According to r2SCAN meta-GGA, the (101) surface of Na9SrC5N13 (P4/mmm, No. 123) has a surface formation energy of 0.58 J m-2.
At the r2SCAN meta-GGA level, Ti3Pd2CuO (Fd-3m) shows a shear modulus μ of 70 GPa and an elastic modulus of 187 GPa.